Computed values

Formula	Space group	System	Method	Result
Y3Bi2Se	C2/m	spin-orbit: if heavy	Eliashberg theory (on r2SCAN's linear response, with PBEsol's spin-orbit correction)	isotropic Eliashberg Tc (r2SCAN, SOC-corrected where applicable) 0.0 K; anisotropic Migdal–Eliashberg critical temperature Tc (r²SCAN, SOC-corrected where applicable) 0.0 K; r2SCAN electron-phonon coupling constant λ including any spin-orbit correction 0.30; α²F-weighted log-average phonon energy from r2SCAN, including any correction for SOC 13.1 meV; γ (r2SCAN, with SOC correction if any) 6.21 mJ/(mol K²); λ⟨ω²⟩ 63.5 meV²
Nb8Fe	Fmmm	-	isotropic Eliashberg theory in r2SCAN	isotropic Eliashberg Tc (r2SCAN, SOC-corrected where applicable) 5.0 K
La3Pd4	R-3	-	isotropic Eliashberg theory in r2SCAN	isotropic Eliashberg Tc (r2SCAN, SOC-corrected where applicable) 0.6 K
Sc3PS2	Immm	-	isotropic Eliashberg theory in r2SCAN	isotropic Eliashberg Tc (r2SCAN, SOC-corrected where applicable) 0.2 K